Computed values

polar orthorhombic (Pca21) Hf0.5Zr0.5O2 with Se on 1.56% of the anion sites, stress-free, one quasi-random Hf16Zr16O63Se cell, single domain, axis 1 the long one and 3 along the polarization as counted from fluorite
functional: DFT-LDA
remark: not checked against measurements
piezoelectric constant d33: -2.8 pm/V
piezoelectric constant d31: -1.2 pm/V
piezoelectric constant d32: -1.9 pm/V
piezoelectric constant d15: -0.9 pm/V
piezoelectric constant d24: 8.1 pm/V
piezoelectric constant d33,f of a clamped film (along c): -3.96 pm/V

polar Pca2₁ Hf0.75Zr0.25O2 containing Y on 12.5% of cation sites together with compensating O-site vacancies on 3.12% of O sites, stress-free, one Hf21Zr7Y4O62 SQS, monodomain, 1 = long axis, 3 = polarization direction with fluorite as the nonpolar reference
functional: r²SCAN+rVV10
remark: not checked against measurements
piezoelectric constant d33: -1.2 pm/V
piezoelectric constant d31: 2.0 pm/V
piezoelectric constant d32: -3.2 pm/V
piezoelectric constant d15: 3.6 pm/V
piezoelectric constant d24: 9.0 pm/V
piezoelectric constant d33,f of a clamped film (along c): -1.73 pm/V

cation-codoped polar orthorhombic Hf0.5Zr0.5O2 containing Sc (6.25% of cation sites) and P (6.25% of cation sites), stress-free, one Hf14Zr14Sc2P2O64 SQS, monodomain, 1 = long axis, 3 = polarization direction with fluorite as the nonpolar reference
functional: DFT (PBEsol)
remark: not checked against measurements; uncertain, as one strain is very soft; linear only in small strains; functionals disagree widely
piezoelectric constant d33: 0.7 pm/V

wurtzite GaN alloyed with Cr at 4.17% of the cation sites, stress-free, Ga46Cr2N48 SQS supercell, one configuration, monodomain
functional: r²SCAN+rVV10
remark: this method missed its lab check; the gap is narrow, which makes responses unsure; uncertain, as one strain is very soft
piezoelectric constant d33: 3.1 pm/V
piezoelectric constant d31: -1.5 pm/V
piezoelectric constant d15: -2.7 pm/V

cation–anion codoped Pca2₁ ZrO2 (Y on 6.25% of cation sites, H on 3.12% of anion sites), stress-free, one Zr30Y2O62H2 SQS, monodomain, 1 = long axis, 3 = polarization direction with fluorite as the nonpolar reference
functional: DFT-LDA
remark: not checked against measurements
piezoelectric constant d33: -3.5 pm/V
piezoelectric constant d31: -0.1 pm/V
piezoelectric constant d32: -3.0 pm/V
piezoelectric constant d15: -1.4 pm/V
piezoelectric constant d24: 8.8 pm/V
piezoelectric constant d33,f of a clamped film (along c): -4.60 pm/V

polar orthorhombic (Pca21) ZrO2 with S on 1.56% of the anion sites, at zero stress, Zr32O63S supercell without domain walls, tensor axes: 1 long axis, 3 along P (P = 0 in fluorite)
functional: HSE06 hybrid DFT
remark: not checked against measurements
piezoelectric constant d33: -2.1 pm/V
piezoelectric constant d31: -4.2 pm/V
piezoelectric constant d32: -2.7 pm/V
piezoelectric constant d15: -4.1 pm/V
piezoelectric constant d24: 7.7 pm/V
piezoelectric constant d33,f of a clamped film (along c): -4.11 pm/V

wurtzite Zn0.67Mg0.33O alloyed with Sr at 16.7% of the cation sites, stress-free, Zn24Mg16Sr8O48 SQS supercell, one configuration, monodomain
functional: r2SCAN meta-GGA
remark: the same calculation in r2SCAN+rVV10 missed its lab check
piezoelectric constant d33: 19.1 pm/V
piezoelectric constant d31: -9.0 pm/V
piezoelectric constant d15: -15.2 pm/V
piezoelectric constant d33,f of a clamped film (along c): 8.95 pm/V

cation-codoped polar orthorhombic Hf0.5Zr0.5O2 containing Sc (12.5% of cation sites) and W (6.25% of cation sites), stress-free, one Hf13Zr13Sc4W2O64 SQS, monodomain, 1 = long axis, 3 = polarization direction with fluorite as the nonpolar reference
functional: DFT (PBEsol)
remark: not checked against measurements
piezoelectric constant d33: -2.5 pm/V
piezoelectric constant d31: -5.2 pm/V
piezoelectric constant d32: -2.5 pm/V
piezoelectric constant d15: -5.2 pm/V
piezoelectric constant d24: 8.1 pm/V
piezoelectric constant d33,f of a clamped film (along c): -4.63 pm/V

polar orthorhombic (Pca21) HfO2 with K on 6.25% of the cation sites and compensating vacancies on 4.69% of the O sites, stress-free, one quasi-random Hf30K2O61 cell, single domain, axis 1 the long one and 3 along the polarization as counted from fluorite
functional: r²SCAN+rVV10
remark: not checked against measurements; the polar phase is strongly distorted
piezoelectric constant d33: -1.8 pm/V
piezoelectric constant d31: -0.9 pm/V
piezoelectric constant d32: -2.4 pm/V
piezoelectric constant d15: -0.3 pm/V
piezoelectric constant d24: 6.3 pm/V
piezoelectric constant d33,f of a clamped film (along c): -2.89 pm/V

cation-codoped polar orthorhombic Hf0.5Zr0.5O2 containing La (6.25% of cation sites) and W (3.12% of cation sites), stress-free, one Zr15Hf14La2WO64 SQS, monodomain, 1 = long axis, 3 = polarization direction with fluorite as the nonpolar reference
functional: DFT-LDA
remark: not checked against measurements
piezoelectric constant d33: -3.6 pm/V
piezoelectric constant d31: -2.0 pm/V
piezoelectric constant d32: -1.9 pm/V
piezoelectric constant d15: -2.0 pm/V
piezoelectric constant d24: 8.9 pm/V
piezoelectric constant d33,f of a clamped film (along c): -5.00 pm/V

cation-codoped polar orthorhombic Hf0.5Zr0.5O2 containing Sc (9.38% of cation sites) and P (9.38% of cation sites), stress-free, one Hf13Zr13Sc3P3O64 SQS, monodomain, 1 = long axis, 3 = polarization direction with fluorite as the nonpolar reference
functional: r²SCAN+rVV10
remark: not checked against measurements
piezoelectric constant d33: 1.5 pm/V
piezoelectric constant d31: -1.4 pm/V
piezoelectric constant d32: -3.8 pm/V
piezoelectric constant d15: 1.3 pm/V
piezoelectric constant d24: 13.5 pm/V
piezoelectric constant d33,f of a clamped film (along c): -0.60 pm/V

cation-codoped polar orthorhombic Hf0.5Zr0.5O2 containing Ge (6.25% of cation sites) and Ce (6.25% of cation sites), stress-free, one Hf14Zr14Ge2Ce2O64 SQS, monodomain, 1 = long axis, 3 = polarization direction with fluorite as the nonpolar reference
functional: r²SCAN+rVV10
remark: not checked against measurements; uncertain, as one strain is very soft
piezoelectric constant d33: -3.2 pm/V
piezoelectric constant d31: -4.7 pm/V
piezoelectric constant d32: -2.7 pm/V
piezoelectric constant d15: -5.2 pm/V
piezoelectric constant d24: 13.7 pm/V